{"formula": "LaHfSn", "sg": "P4/nmm", "xc": "r2SCAN", "nearest neighbours (Hf–Sn) [Å]": 3.05, "nearest neighbours (La–Sn) [Å]": 3.30}
{"formula": "La2Pt3Zn5", "sg": "Ibam", "xc": "r2SCAN", "nearest neighbours (Pt–Zn) [Å]": 2.53, "nearest neighbours (Zn–Zn) [Å]": 2.59, "nearest neighbours (La–Pt) [Å]": 3.10}